Task: estimate the PBEsol result for the neutral O vacancy (V(O)) (site 8 of 8) in monoclinic LiLa3Ti4O12 (lithium lanthanum titanium oxide) (Cm) (relative to the pure elements, supercell of 40 atoms).
Answer: formation energy 6.32 eV

Q: What does r2SCAN give for the neutral O vacancy (V(O)) in cubic Zr4O (zirconium oxide) (Pm-3m) (40-atom cell, O-rich growth conditions)?
A: The formation energy is 6.48 eV.

Q: What does r2SCAN give for a neutral Sc-on-Au antisite in Sc3Au2CuZn3 (P31m) (27-atom cell, from the pure elements)?
A: The formation energy is 2.96 eV.

Task: estimate the HSE06 result for the neutral Ni vacancy (V(Ni)) in cubic TaRhNi4 intermetallic (F-43m) (relative to the pure elements, supercell of 24 atoms) (remark: doubtful: it includes the strain energy of another functional's geometry).
Answer: formation energy 1.34 eV

Task: estimate the SevenNet-l3i5 (machine-learned potential) result for a neutral Co antisite on the Fe site (Co(Fe)) (site 1 of 3) in cubic Fe14CoPt intermetallic (Pm-3m) (relative to the pure elements, supercell of 32 atoms).
Answer: formation energy -0.20 eV

Q: What does SevenNet-0+D3(BJ) (machine-learned potential) give for a neutral Mo antisite on the Te site (Mo(Te)) (site 1 of 3) in monoclinic ordered MoS1.25Te0.75 (Pm) (relative to the pure elements, supercell of 24 atoms)?
A: The formation energy is 2.65 eV.

Task: estimate the PBEsol result for a neutral Se antisite on the Mg site (Se(Mg)) in monoclinic MgCdZnSe3 (magnesium cadmium zinc selenide) (Cm) (relative to the pure elements, supercell of 36 atoms).
Answer: formation energy 3.85 eV

Task: estimate the PBEsol result for a neutral O interstitial (O(i)) in tetragonal TiFe2Al intermetallic (P4/mmm) (relative to the pure elements, supercell of 32 atoms).
Answer: formation energy -1.90 eV

Task: estimate the HSE06 result for a neutral O vacancy in CaH2O2 (P-3m1) (45-atom cell, from the pure elements) (remark: doubtful: it includes the strain energy of another functional's geometry).
Answer: formation energy 4.10 eV

Task: estimate the PBEsol result for a neutral Ca-on-Sc antisite in CaSc2In9 (P4/mmm) (24-atom cell, from the pure elements).
Answer: formation energy 0.07 eV

Q: What does vdW-DF-cx give for a neutral F interstitial (F(i)) in orthorhombic K3Ta2NbO9 (potassium tantalum niobium oxide) (Cmmm) (relative to the pure elements, supercell of 30 atoms) (remark: doubtful: it includes the strain energy of another functional's geometry)?
A: The formation energy is 0.97 eV.

Q: What does rVV10 give for a neutral Pt antisite on the Sn site (Pt(Sn)) (site 2 of 2) in trigonal Sn4PtS10 (tin platinum sulfide) (P-3m1) (relative to the pure elements, supercell of 45 atoms)?
A: The formation energy is -0.23 eV.